Simulation summary

monoclinic YLu3Si4 (space group Cm); optPBE-vdW; formation energy -0.8 eV/atom
TaW4Mo (space group P-3m1); MS0 (remark: doubtful: it includes the strain energy of another functional's geometry); formation energy -0.1 eV/atom